Calculated properties

Calculations on the second transition state in the aqueous cleavage of the Si-Si bond of SiH2-SiH2 in the ring SiH2(SiH2)4 (a cluster model of amorphous silicon) by water (3 further explicit waters, in pure water, direct path with no adduct; at this point: 2 H transfers) with ωB97M-V/SMD//B3LYP-D4 yield an IAO atomic charge at the Si centre of 0.84 e and an IAO partial charge of the leaving silicon atom of -0.12 e.
With r²SCAN, we obtain for zirconium trialuminide in No. 139 (D0₂₃, sheared on (001) toward [110] under pure shear stress, all other stresses relaxed) a small-strain shear modulus of 93 GPa.
With LDA, we obtain for polar orthorhombic (Pca21) HfO2 with uncompensated vacancies on 3.12% of the O sites ((001) film at -2% biaxial strain, Hf32O62 cell, uniform polarization reversal with oxygen crossing the cation planes, through Pbcm) (remark: the same calculation in r2SCAN+rVV10 missed its lab check; real films switch at far lower fields) an intrinsic coercive field from max. dE/dP along the path, forward switching of 21.2 MV/cm and an intrinsic Ec from the steepest slope of the path (backward) of 21.1 MV/cm.
Calculations on Ti replacing Co at the coincident-site interface formed by Si-terminated CoSi2(111) and N-terminated WC-type TaN(0001) (one impurity atom per 0.86 nm², near-coincidence match of 7:12 surface cells, in-plane rotation 10.9°, misfit accommodated by straining TaN -2.2% and -2.2%) with RPBE (remark: the same calculation in r2SCAN missed its lab check; an idealized interface, with no sites tried inside the TaN; a lower structure may exist; the clean interface may be only metastable; the conductor would break within itself first; the fracture surfaces are metastable) yield a Rice-Wang change in work of separation per solute atom, solute on the CoSi2 fracture surface (negative if embrittling) of 2.34 eV.
With ωB97M-V/SMD//B3LYP-D4 with 12 explicit outer waters and a learned potential's vibrations, we obtain for the aqueous conversion of [Co(C5H7NO4)(H2O)3] (octahedral, quartet, ligand bound by 1 amine N and 2 carboxyl O) to [Co(C5H7NO4)(H2O)5] (octahedral, quartet, ligand bound by 1 carboxyl O) (balanced by liquid water; ligand, in any protonation state: L-glutamate) (remark: not checked against measurements; unsure by about 10 kJ/mol) a standard Gibbs energy change (ΔG°, 25 °C) of 16.0 kJ mol⁻¹.
With GGA-PBEsol, we obtain for Ni at the (20-21)[1-210] symmetric tilt grain boundary in hcp Ru (one solute atom per 0.72 nm²) (remark: only its sign in r2SCAN was checked against measurements) a Rice-Wang ΔW_sep per solute, most favorable free-surface site on either side of the fracture (< 0 embrittling) of -0.36 eV.
With harmonic transition-state theory on rev-vdW-DF2, we obtain for the reaction SiH3CH3* → CH3* + SiH3* on Ru/Si-terminated CsCl-type RuSi(110) precovered with 8.2 CH3 per nm² (surface cell area 0.97 nm²) (remark: this method missed its lab check on clean surfaces' barriers; the surface itself rearranges; the layer rearranges into a higher form than its reference, and a lower one may exist; the saddle has no imaginary mode on a rigid slab; the saddle is mainly another motion than the bond's breaking) a log10 of the forward rate constant in s⁻¹ at 200 °C of -11.2, a log10 of the forward rate constant in s⁻¹ at 300 °C of -7.1, a log10 of the forward rate constant in s⁻¹ at 400 °C of -4.3 and a base-10 logarithm of the per-site reverse rate constant in s⁻¹ at 300 °C and unit coverages of 4.3.
Calculations on interstitial carbon (C_{i}) in diamond-cubic germanium (at the measured lattice, charge +1, spin 1/2, about C2v symmetry, nucleus: Ge with 1 C at 1.86 Å and 2 Ge at 2.39 Å, 1.86 Å from the atom with the most spin) with HSE06 (remark: the isotropic part lacks core polarization) yield a smallest-magnitude principal value of the ⁷³Ge hyperfine tensor of 14.9 MHz, an intermediate-magnitude principal value of the ⁷³Ge hyperfine tensor of 15.0 MHz and a ⁷³Ge principal hyperfine coupling constant (largest in magnitude) of 16.1 MHz.
With r2SCAN+rVV10//rev-vdW-DF2, we obtain for the reaction Ti(CH3)2Cp2* → Ti(CH3)2(Cp)* + (Cp)* on Si-terminated C54-TiSi2(111) precovered with 2.8 (Cp) per nm² (surface cell area 1.82 nm²) (remark: the same calculation in rev-vdW-DF2 missed its lab check on clean surfaces' barriers) a reaction barrier measured from the adsorbed reactant of 2.22 eV, a transition-state energy relative to the gas-phase reactant of 1.37 eV and a change in transition-state energy from the clean surface, with both energies relative to the gas of 0.87 eV.
With HSE06 on r2SCAN geometries, we obtain for an O atom (bonded to 2 Ga; 3.95 Å from the defect) at interstitial H (charge -1; as a hydroxyl; nearest metals Ga at 2.4 Å, Ga at 2.5 Å, Ga at 2.5 Å, Ga at 2.7 Å and Ga at 2.8 Å) in a-In-Ga-O (cation ratio In:Ga = 1:5) (remark: such values missed their lab check; a learned potential made the glass; metals trap two of the electrons, and in HSE06 such forms are almost never as stable as charge +1) a C_Q(¹⁷O) of -6.31 MHz.
With r2SCAN+rVV10, we obtain for near-interfacial oxygen vacancy in the Si4O5N2/Si(001) system (4.7 Å into the amorphous Si4O5N2 from interface 1, total charge 0, reaction: among the atoms of Si-Si + HF, a step that breaks F-H and forms Si-H and Si-F) (remark: one path at one site in one model; a more direct path may be much lower; may include a change elsewhere in the stack; not checked against measurements) an apparent activation energy relative to the separated neutral site and gas-phase HF of 0.06 eV.
With HSE06, we obtain for C on O's site next to F on O's site in HfO2 in Pca21 (charge +2, spin 1/2, on the O site with 3 Hf at a mean 2.10 Å and the O site with 3 Hf at a mean 2.10 Å, about C1 symmetry, nucleus: Hf with 6 O at 2.09 to 2.30 Å and 1 C at 2.23 Å, 2.23 Å from the atom with the most spin) (remark: the electron may be partly the host's own) an integrated spin magnetization in the atom's Voronoi volume of 0.043 electrons, an integrated s spin density inside the atomic PAW sphere of 0.001 electrons, a p contribution to the site's PAW-sphere spin magnetisation of 0.003 electrons and a Nd↑ − Nd↓ in the atom's PAW sphere of 0.032 electrons.
Calculations on one zirconium atom incorporated on the ruthenium sublattice of RuAl at 4.2 Å below the Al/Ru-terminated (110) face with BEEF-vdW on rescaled rev-vdW-DF2 geometries (remark: the same calculation in rev-vdW-DF2 missed its lab check on pure metals) yield a substitution energy E_sub (Zr on the Ru site, elemental solid reference states) of 0.35 eV.
With RPBE//rev-vdW-DF2, we obtain for the reaction Mo(NH2)I4* → Mo(NH2)I3* + I* on Mo/N-terminated β-Mo2N(001) (remark: this method puts whole depositions too far uphill; close to its periodic image, so may depend on the cell's size; the program warned about an electronic state) an energy change of the surface reaction, each species adsorbed on its own of -0.98 eV.
With r2SCAN+rVV10, we obtain for the band of the twist of CH2 bonded to C and Zn (mixed with the rock of CH3 bonded to C; one mode per cell) at the reacting site after the step Hf-O-H* + ZnEt2 → Hf-O-ZnEt* + C2H6 (earlier: HfCl4 binds at O-H and loses Cl as HCl, then H2O replaces the grafted group's Cl with OH, releasing HCl (three times)) on OH-terminated α-cristobalite SiO2(101) with 4.9 single Si-OH groups per nm² (cell area 1.6 nm²) (remark: not checked against measurements; the product may have lower forms) an infrared band strength per cell for out-of-plane polarisation of 1.8 km/mol.
Calculations on vanadium substituting for silicon in sinoite (disilicon dinitride oxide) (charge -1, spin 1, about C1 symmetry, nucleus: V with 1 O at 1.81 Å and 3 N at 1.92 to 1.95 Å, part of the defect and with the most spin) with PBEsol on HSE06 geometries yield an integrated spin magnetization in the atom's Voronoi volume of 1.753 electrons.